We ran hybrid DFT (HSE06) on a sheet of SrPbPI (remark: doubtful) and found that its IP is 6.53 eV.
We ran PBE+D3(BJ) on a sheet of InGaSeTe (two layers, turned 180°, Te over a hollow) and found that its lattice parameter a is 4.062 angstrom, its average distance from each atom to its closest neighbor is 2.649 angstrom, its separation of the outermost nuclei along the surface normal is 13.42 angstrom and its center-to-center interlayer distance is 8.231 angstrom.
We ran PBE+D3(BJ) on a sheet of Se1 Te1 W1 (two monolayers stacked with a 180° twist, tellurium above tungsten) and found that its lattice parameter a is 3.385 angstrom, its average distance from each atom to its closest neighbor is 2.603 angstrom, its separation of the outermost nuclei along the surface normal is 10.15 angstrom and its center-to-center interlayer distance is 6.633 angstrom.
We ran PBE+D3(BJ) on a sheet of SnSiCS (two layers, turned 180°, Sn over S) (remark: doubtful) and found that its IP is 3.57 eV.
We ran PBEsol+D3(BJ) on CuAu-ordered AlGaN2 (#115) ((1+1) SL) and found that its hole effective mass (harmonic mean over directions) is 0.521 m_e.
When As1 Mo1 P2 Sb1 W1 (#6) ((2+2) SL) is calculated with DFT-PBEsol, the volume is 16.7 Å³ per atom.
When NiPtPd2Si4 (P-1) (2 + 2 superlattice) is calculated with MACE-MPA-0 (machine-learned potential), the bulk modulus K is 159 GPa.
We ran GFN1-xTB (tight binding) on Al1 As3 Ga2 In1 Sb1 (#160) ((1+1) SL) and found that its volume is 25.0 Å³ per atom.